Calculations on In-doped wurtzite AlN (16.7% of cations replaced), dopants in full columns along [0001] (free of stress, Al40In8N48 per cell, coherent 180° polarization switching through the hexagonal layered form) with r2SCAN+rVV10 (remark: this method missed its lab check; real films switch at far lower fields) yield an Ec,int from the path's maximum slope, forward direction of 38.3 MV/cm and a theoretical intrinsic coercivity from the steepest slope of the polarization-reversal path, backward of 38.3 MV/cm.